First-principles data

Compound & Symmetry & Functional & Remark & Energy relative to the composition-weighted average of PtTe5 and NiTe5 in their P2/m forms [meV/atom] \\
\hline
nickel platinum telluride (NiPtTe10) & C2/m & N12 & doubtful: it includes the strain energy of another functional's geometry & 3.742 \\